O_i in a-In-Ga-Zn-O (In:Ga:Zn = 1:2:1), at a site where it rests at charge 0 as a peroxide ion, with O bonded to Ga at 1.91 Å, Zn at 1.94 Å, and O bonded to Ga at 1.87 Å
functional: DD-PBE0
remark: a learned potential made the glass; not checked against measurements, and a related check on crystals missed; one site in one model
(0/2-) charge transition level below the CBM: 1.56 eV
(0/2-) charge transition level above the VBM: 2.28 eV

TiSi2 in P6_222, [0001](01-10) slip, interplanar spacing 0.66 Å at the slip plane
functional: r2SCAN
magnitude of the slip displacement vector: 6.559 Å